- Na2TlPO4 (space group I-42m): DFT-LDA electron effective mass 0.66 m_e
- MnPt₃Cu (space group Cmcm, #63), (110) slab, 7.6 Å thick film: r²SCAN (remark: not the ground state) mean distance to the nearest neighbour 2.618 Å, distance between the film's outermost nuclei 6.938 Å, shortest distance between two atoms 2.552 Å
- CaCoTeO₆ (space group P312, #149), neutral Li at an interstitial site (Liᵢ), supercell size: 27 atoms: v2-sregTM density of states within about 0.4 eV of the Fermi level 0.402 states/eV per atom, spin polarisation near the Fermi level -67.86 %, net spin moment of the cell 1.996 μB, largest spin moment on one atom 0.530 μB
- Pb₆SnSe₄Te₃ (space group Cm, #8), neutral vacancy on the Se sublattice (V_Se) (site 2 of 4), 42-atom host supercell, chemical potentials taken from the elemental phases: MACE-MPA-0 (machine-learned potential) formation energy 1.6 eV
- PdTl₂Br₂Cl₄ (space group I4/mmm, #139), (100) slab, 6.9 Å thick film: SG4 (remark: doubtful: it includes the strain energy of another functional's geometry) surface energy 0.0 J/m2
- FeRhPd (space group P4/nmm, #129), (100) slab, 4.0 Å thick film: PET-OMat-S (machine-learned potential) surface energy 2.0 J/m2
- W3MoC4, (100) film, about 7 Å thick ({11-20} on the underlying hexagonal axes), with Cr for the outermost Mo: r²SCAN density of states within about 0.2 eV of the Fermi level 0.342 states/eV per atom
- LaCuIn (space group P-62m, #189): GGA-PBEsol density of states within about 0.2 eV of the Fermi level 0.668 states/eV per atom, shear modulus (Hill average) 27.32 GPa, Young's modulus (Hill average) 72.35 GPa, elastic constant C11 97.46 GPa, elastic constant C12 34.76 GPa, elastic constant C13 69.68 GPa
- PtNi₈ (space group I4/mmm, #139), (100) slab, 15.0 Å thick film: HSE (remark: doubtful: the cells may be in different spin or electronic states, so their differences needn't come from the stated change) work function 4.2 eV
- RhIn₂ (space group P-62m, #189): PET-OMAD-S (machine-learned potential) volume 19 Å³/atom
- Cd₂SnS₂Se (space group P3m1, #156), neutral vacancy on the Sn sublattice (V_Sn), 24-atom host supercell, chemical potentials taken from the elemental phases: r2SCAN+rVV10 (remark: doubtful) formation energy 0.8 eV
- PdCu₃N (space group Pm-3m, #221), Pb-for-Pd substitution (Pb_Pd), 1/8 substitution: r2SCAN+SOC substitution energy 2.3 eV
- BaPdAlSi₂ (space group I-4m2, #119): HSE calculated band gap 0.0 eV
- Ni₅Ga₆ (space group Immm, #71), (001) slab, 5.9 Å thick film: GGA-PBEsol density of states within about 0.2 eV of the Fermi level 0.572 states/eV per atom
- IrNi₂Zn₄ (space group I4/mmm, #139), Mn-for-Ir substitution (Mn_Ir), 1/4 substitution: vdW-DF-C09 (remark: doubtful: it includes the strain energy of another functional's geometry) substitution energy 1.5 eV
- CsTlTe (space group P3m1, #156), (11-20) slab, 12.4 Å thick film: DFT-LDA (remark: doubtful: it includes the strain energy of another functional's geometry) surface energy 0.2 J/m2
- MnAl₆Si₂ (space group P-62m, #189): SevenNet-0 (machine-learned potential) lowest optical phonon at the zone centre (negative if imaginary) 128.6 cm⁻¹
- SrNbIr (space group P4/nmm, #129): r2SCAN+SOC density of states within about 0.4 eV of the Fermi level 0.763 states/eV per atom
- Sr₂Ni₃ (space group P-3m1, #164), (10-10) slab, 7.0 Å thick film: HSE03 (remark: doubtful: it includes the strain energy of another functional's geometry) surface energy 0.7 J/m2
- Ti₃Ni, slab cut parallel to the (001) plane, film thickness ~8 Å: HSE density of states within about 0.2 eV of the Fermi level 0.912 states/eV per atom
- B2 DyAl, (110) slab, 10.1 Å thick film: GGA-PBEsol mean distance to the nearest neighbour 3.078 Å, distance between the film's outermost nuclei 8.177 Å, shortest distance between two atoms 3.065 Å
- In₂Ga₂Se₅Te (space group Cm, #8): PET-MAD-S 1.6+D3(BJ) (machine-learned potential) (remark: without LO-TO splitting) highest zone-center phonon 275 cm-1
- NaBGeO₄ (space group I-4, #82), (100) slab, 9.6 Å thick film: HSEsol+SOC calculated smallest direct gap 3.738 eV
- Tl₅InS₄ (space group C2/m, #12): r2SCAN+rVV10 electron effective mass 0.38 m_e
- Zr₂Si (space group I4/mmm, #139), (100) slab, 5.8 Å thick film: r²SCAN work function 3.5 eV
- LaYMn4Si4 (space group P4/mmm), neutral Mn-on-Si antisite (4-fold site), 30-atom cell: r2SCAN+rVV10 density of states within about 0.4 eV of the Fermi level 0.629 states/eV per atom, spin polarisation near the Fermi level -27.97 %, net spin moment of the cell 32.17 μB, largest spin moment on one atom 3.259 μB
- PdAu₃In₃Sn₃ (space group P3m1, #156), neutral Pd-on-Sn antisite defect (Pd_Sn) (6-fold site), 30-atom host supercell, chemical potentials taken from the elemental phases: HSE (remark: doubtful: it includes the strain energy of another functional's geometry) formation energy 0.2 eV
- CsMg₃CdAs₃ (space group Pmm2, #25), neutral Mg-on-Cd antisite defect (Mg_Cd), supercell size: 32 atoms: GW (G₀W₀@r2SCAN) calculated widest gap near the Fermi level 1.717 eV, calculated gap between filled and empty levels 1.717 eV
- InNiSn (space group F-43m, #216), neutral In-on-Ni antisite defect (In_Ni), 24-atom host supercell, chemical potentials taken from the elemental phases: WC formation energy 1.6 eV
- TaB₂ (space group I4₁/amd, #141), (100) slab, 4.8 Å thick film: BEEF-vdW (remark: doubtful: it includes the strain energy of another functional's geometry) surface energy 2.8 J/m2
- Zr₄Ti₄Cu₃Ag (space group Cm, #8): vdW-DF-C09 (remark: doubtful: it includes the strain energy of another functional's geometry) energy of mixing from ZrTiAg and ZrTiCu in the I4mm structure 14.87 meV/atom
- MgAs₂P₂ (space group P2₁/c, #14): HSE median energy of the optical transitions 5.096 eV, energy of mixing from MgP4 and MgAs4 in the P21/c structure 35.02 meV/atom